Calculated properties

| compound | space group | case | method | remark | result |
|---|---|---|---|---|---|
| TiGeO4 | I-4m2 | +2.4% biaxial strain in the (001) plane, other dimensions held | PBEsol | - | mean nearest-neighbour distance 1.924 Å; distance from titanium to the closest atom in its first coordination shell 1.966 Å; distance from Ti to its farthest first-shell neighbor 1.998 Å |
| MgGeSe2 | P-3m1, no. 164 | - | PBEsol | - | elastic Debye temperature θ_D 325.4 K |
| BaZnCd3 | I4mm | - | vdW-DF2 | - | lowest optical-branch frequency at the BZ center (negative for an imaginary mode) 61.25 cm^-1 |
| Ti4Ru | I4/m, no. 87 | - | vdW-DF-cx | - | near-Fermi-level density of states (DOS, window half-width ≈ 0.2 eV) 1.328 states/eV per atom |
| LaCd2SnGe | I4mm | - | PET-OMat-S (machine-learned potential) | - | E_form -0.4 eV per atom |
| YRuZn2 | I4/mmm, no. 139 | - | PET-OMAD-S (machine-learned potential) | - | B_0 119 GPa |
| Ru2Ir2Co | Immm, no. 71 | - | rMS-RPBEl | - | net magnetic moment μ 0.2 μB per atom |
| ScAuAg | I4mm, no. 107 | -2% uniaxial deformation along [110] | PBEsol | without LO-TO splitting | highest Γ-point phonon frequency 223 cm^-1 |